We ran HSE06 on AlGa3BSb5 (space group R3m) (+3% equibiaxial strain in (0001)) and found that its theoretical energy band gap is 0.00 eV.
We ran DD-PBE0 on HfAl2F8 (space group C2/m) (+2% biaxial strain in the (010) plane) and found that its theoretical energy band gap is 5.85 eV.
We ran GW (G0W0@r2SCAN) on AlSBr (space group C2/m) and found that its theoretical energy band gap is 5.77 eV.
We ran r2SCAN+rVV10 on alpha-PbO (space group P4/nmm) (-1% uniaxial strain along [100]) and found that its theoretical energy band gap is 1.49 eV. In the lab, unstrained PbO (litharge (α, tetragonal), P4/nmm) shows a band gap of 1.9 eV.
We ran SCAN+rVV10 on chalcopyrite CdGeAs2 (space group I-42d) (at 0.5 GPa) and found that its theoretical energy band gap is 0.00 eV. As measured, CdGeAs2 (I-42d) at ambient pressure has a band gap of 0.53 eV.
When CdClI (space group Cm) (ordered, space group Cm, 50% unlike pairs) is calculated with HSE06+D3, the theoretical energy band gap is 3.07 eV.
We ran rVV10 on C14H24Ge2 (space group C2/m) (at 4 GPa) and found that its theoretical energy band gap is 4.04 eV.
We ran LDA on Ta3Ir4Al (space group P4/mmm) and found that its theoretical energy band gap is 0.00 eV.
When Ti4SnC2Se (space group P-6m2) is calculated with optB86b-vdW, the theoretical energy band gap is 0.00 eV.
When Ti2WMoC4 (titanium tungsten molybdenum carbide) (space group C2/m) is calculated with rMS-RPBEl, the theoretical energy band gap is 0.00 eV.
We ran r2SCAN on Ca2Pt2Ga (space group Immm) and found that its theoretical energy band gap is 0.00 eV.
We ran B3PW91 on Cs2TeO2F4 (space group I4/mmm) (at 4 GPa) and found that its theoretical energy band gap is 5.60 eV.
When Ba6SnO8 (barium tin oxide) (space group Fm-3m) is calculated with WC, the theoretical energy band gap is 1.88 eV.
When PuSi (plutonium silicide) (space group Pm-3m) is calculated with HISS, the theoretical energy band gap is 0.00 eV.
When ZrCaSiGeO7 (space group P1) is calculated with GLLB-SC, the theoretical energy band gap is 8.05 eV.
We ran PBEsol on BaCaBiBr (space group R-3m) (-1.5% uniaxial strain along [1-100]) and found that its theoretical energy band gap is 1.78 eV.